Calculated properties

| Compound | Case | Method | Remark | Energy of the final state relative to the initial state [eV] |
|---|---|---|---|---|
| near-interface Ga dangling bond backed by three N, SiO2 on GaN(1-100) | 0.7 Å into the GaN from interface 2, total charge 0, reaction: Ga• + H2 → Ga-H + H | DFT-r2SCAN | one path at one site in one model; the end was held apart, and is no minimum; not checked against measurements | 1.22 |
| V_O near the a-HfO2/a-InGaZn4O7 interface | 0.2 Å into the amorphous HfO2 from interface 1, total charge 0, reaction: the O vacancy + H2 → 2 H on its cations | DFT-r2SCAN | one path at one site in one model; not checked against measurements | -1.54 |
| an N dangling bond (backed by three Ga) near the interface of Si3N4 on the polar faces of Al0.25Ga0.75N | 0.9 Å into the Al0.25Ga0.75N from interface 2, the N face, (000-1), of Al0.25Ga0.75N against Si3N4, total charge 0, reaction: N• + H2 → N-H + H | RPBE | one path at one site in one model; the released atom ends up bonded, not free; the start is hardly a minimum; not checked against measurements | -1.03 |
| trivalent Ge center back-bonded to two Ge atoms and one O atom near the Ge(001)/GeO2 interface | 0.9 Å into the Ge from interface 1, total charge 0, reaction: Ge-H → bare Ge + H in a nearby bond | RPBE | one path at one site in one model; not checked against measurements | 1.03 |
| oxygen vacancy near the interface of a HfO2/SiO2 bilayer on (001)-oriented Si0.75Ge0.25 strained to the lattice parameter of Si | 1.2 Å into the amorphous SiO2 from interface 1, the upper (001) face of Si0.75Ge0.25 against SiO2, total charge +1, reaction: among the atoms of Si-H-Si, a step that breaks Si-H and forms O-H | HISS | one path at one site in one model; the products have a lower arrangement; not checked against measurements | 1.89 |
| regular Si-O bond near the interface of orthorhombic Hf0.5Zr0.5O2(100) on amorphous SiO2 | 0.6 Å into the amorphous SiO2 from interface 1, total charge 0, reaction: among the atoms of Si-O + HF, a step that breaks Hf-O, Hf-O, Si-O, Si-F and O-H and forms Hf-O, Hf-O, Si-F, Si-O and O-H | DFT-HSE06 | one path at one site in one model; may include a change elsewhere in the stack; not checked against measurements | 1.95 |
| a regular O atom near the interface of amorphous Al2O3 on amorphous In3GaZn2O8 | 6.8 Å into the amorphous In3GaZn2O8 from interface 1, total charge +1, reaction: O-H → H on another O, sought towards the channel's middle | HISS | one path at one site in one model; the start is hardly a minimum; the products have a lower arrangement; not checked against measurements | -0.12 |
| As dangling bond with one As, one Ga and one In back-bond near the Al2O3/As-terminated In0.5Ga0.5As(001) interface | 1.3 Å into the In0.5Ga0.5As from interface 1, the upper As-terminated (001) face of In0.5Ga0.5As against Al2O3, total charge 0, reaction: As-H + HF → As-F + H2 | DFT-r2SCAN | one path at one site in one model; an end point may not be fully relaxed; the path dips below its start; not checked against measurements | 0.23 |
| SiO2 on Si(001) | Si dangling bond (backed by three Si, a model of the Pb1 centre) near the interface, 0.6 Å into the Si from interface 2, total charge 0, reaction: Si-H + NH3 → Si-NH2 + H2 | DFT-HSE06 | one path at one site in one model; an end point may not be fully relaxed; the path dips below its start; not checked against measurements | -0.73 |
| As dangling bond (backed by two Ga and one As) near the interface of Al2O3 on As-terminated GaAs(001) | 1.2 Å into the GaAs from interface 1, the upper As-terminated (001) face of GaAs against Al2O3, total charge 0, reaction: As• + H2 → As-H + H | DFT-HSE06 | one path at one site in one model; the dangling bond's spin starts on another atom; the released atom ends up bonded, not free; not checked against measurements | 0.15 |
| an O vacancy near the interface of amorphous Al2O3 on amorphous InGaZnO4 | 6.4 Å into the amorphous InGaZnO4 from interface 1, total charge 0, reaction: the O vacancy + H2 → 2 H on its cations | HISS | one path at one site in one model; an end point may not be fully relaxed; not checked against measurements | 0.39 |
| Si dangling bond back-bonded to two Si and one O near the interface of the HfO2/SiO2/Si(001) stack | 0.6 Å into the Si from interface 1, the upper (001) face of Si against SiO2, total charge 0, reaction: Si-H + H2O → Si-OH + H2 | HISS | one path at one site in one model; the molecule starts bonded to another atom; the products have a lower arrangement; not checked against measurements | 1.92 |
| Si dangling bond bonded to two C atoms and one N atom near the interface between nitrided SiO2 and 4H-SiC(11-20) | 0.6 Å into the 4H-SiC from interface 1, total charge 0, reaction: Si-F + H2O → Si-OH + HF | HISS | one path at one site in one model; an end point may not be fully relaxed; the path dips below its start; the reactants have a lower arrangement; not checked against measurements | 0.79 |
| DB_N (back bonds to two Ga and one Al) near the interface of Al2O3 with (0001)-oriented Al0.25Ga0.75N | 1.1 Å into the Al0.25Ga0.75N from interface 2, the N face, (000-1), of Al0.25Ga0.75N against Al2O3, total charge +1, reaction: among the atoms of N-H + H on an anion, a step that breaks N-H and O-H and forms N-H and O-H | DFT-HSE06 | one path at one site in one model; not checked against measurements | 0.00 |
| regular bond between two silicon atoms near the Si(001)/Si4O5N2 interface | 0.1 Å into the amorphous Si4O5N2 from interface 2, total charge +1, reaction: Si-H-Si → Si-Si + H on a nearby anion | HISS | one path at one site in one model; an end point may not be fully relaxed; the path dips below its start; the products have a lower arrangement; not checked against measurements | 0.06 |
| a Si dangling bond (backed by three N) near the interface of Si3N4 on the polar faces of GaN | 5.1 Å into the amorphous Si3N4 from interface 2, the N face, (000-1), of GaN against Si3N4, total charge 0, reaction: Si• + HF → Si-F + H | RPBE | one path at one site in one model; the start was held apart, and is no minimum; the path dips below its start; not checked against measurements | 0.04 |